Computed values

Task: estimate the r2SCAN+rVV10 result for AlTeBr [Pnnm].
Answer: shear modulus 11 GPa and Young's modulus 28 GPa

Task: estimate the r2SCAN result for Rb3HgO(PO4) [Cm].
Answer: bulk modulus 13 GPa